At the HSE06 level, Hf5Si3 [P63/mcm] (on the lattice of Ti5Si3) shows an average DOS within approximately ±0.4 eV of the Fermi level of 0.257 states/eV per atom. According to HSE06, In₄B₂P₅Sb [P3m1, trigonal] (remark: doubtful) has an average DOS within approximately ±0.4 eV of the Fermi level of 0.083 states/eV per atom.